La2WMoN6 [Pmm2] (+2.4% uniaxial strain along [010], other dimensions held) was studied in RPBE (remark: doubtful), where its density of states N(E) averaged over approximately E_F ± 0.2 eV equals 0.086 states/eV per atom.
Within MACE-MPA-0 (machine-learned potential), Ni3Sn2Bi2 [Cm] (-3% (010) biaxial strain) is found to have a V/N of 19.3 Å3/atom.